{"formula": "NbLaBa₂O₆", "sg": "C2/m, monoclinic", "case": "(010) slab, 12.3 Å thick", "xc": "HSE06", "ionization energy [eV]": 5.89}
{"formula": "AlGaInP₃", "sg": "Imm2, orthorhombic", "case": "(010) slab, 9.9 Å thick", "xc": "PBE+D3(BJ)", "ionization energy [eV]": 5.33}
{"formula": "GeSiO4", "sg": "C2221", "case": "(110) surface, 5.1 Å film", "xc": "PBE", "ionization energy [eV]": 8.43}
{"formula": "TaNbWS6", "sg": "Cm", "case": "sheet, 1 layer", "xc": "optB88-vdW", "ionization energy [eV]": 5.96}
{"formula": "HfSnS4", "case": "sheet", "xc": "RPBE", "ionization energy [eV]": 6.59}
{"formula": "MgO", "case": "(0001)-oriented film, film thickness ~11 Å", "xc": "PBE", "ionization energy [eV]": 5.54}
{"formula": "ordered NaTa₀.₅Nb₀.₅O₃", "sg": "R3̄, rhombohedral", "case": "(112̄0) slab, 5.5 Å thick", "xc": "PBEsol", "ionization energy [eV]": 6.04}
{"formula": "tetragonal ZrO₂", "case": "(101) slab, 11.8 Å thick", "xc": "r2SCAN", "ionization energy [eV]": 7.05}
{"formula": "Ge-III", "case": "(001) slab, hydrogen-terminated film, 9.0 Å thick", "xc": "PBE", "ionization energy [eV]": 5.14}
{"formula": "SnPb₄Se₄Te", "sg": "R3m, rhombohedral", "case": "(112̄0) slab, 4.3 Å thick", "xc": "PW91", "ionization energy [eV]": 4.65}
{"formula": "Hg₃AsSe₃SI", "sg": "P6₃mc, hexagonal", "case": "2D form, thickness of 2 layers", "xc": "PBE+D3(BJ)", "remark": "doubtful", "ionization energy [eV]": 5.26}
{"formula": "ordered HgS₀.₅Se₀.₅", "sg": "Pmc2₁, orthorhombic", "case": "(110) slab, 7.4 Å thick", "xc": "LDA", "ionization energy [eV]": 5.61}
{"formula": "Al3P2As", "sg": "Imm2", "case": "(010) surface, 17.8 Å film", "xc": "PBE", "ionization energy [eV]": 5.47}
{"formula": "ordered Si₀.₅Ge₀.₅", "sg": "R3̄m, rhombohedral", "case": "(112̄0) slab, hydrogen-terminated film, 3.9 Å thick", "xc": "HSE06@PBE", "ionization energy [eV]": 5.39}
{"formula": "ordered Hf₀.₈Zr₀.₂S₂", "sg": "C2/m, monoclinic", "case": "2D form, thickness of 2 layers", "xc": "LDA", "ionization energy [eV]": 6.38}
{"formula": "Bi₂Ba₂O₂Se₃", "sg": "C2/m, monoclinic", "case": "(010) slab, 4.2 Å thick", "xc": "PBEsol", "ionization energy [eV]": 5.01}